Calculated properties

[HSE] V_O+H+F near the interface of amorphous HfO₂ on amorphous InGaZnO₄, within non-crystalline HfO₂, 0.0 Å from interface no. 1 (remark: one site in one model; includes a wider rearrangement of the stack; a lower structure may be missing; not checked against measurements): passivation reaction energy (exothermic negative), chemical potentials from H₂ and F₂ molecules, Fermi level at midgap of amorphous InGaZnO₄ = -4.47 eV, HF-based passivation reaction energy (negative if exothermic), Fermi energy at mid-gap of amorphous InGaZnO₄ = -1.57 eV
[r²SCAN] regular Si-Si bond with added H and F near the interface of SiO2 on Si(001) (model 3), at a depth of 1.6 Å in the Si from interface 1 (remark: one site in one model; its depth differs with its charge; not checked against measurements): passivation reaction energy (negative if exothermic) exchanging atoms with H₂ molecules and F₂ molecules at a Fermi level at mid-gap of Si = -3.85 eV, passivation reaction energy (negative if exothermic) from HF (Fermi level at mid-gap of Si) = -1.03 eV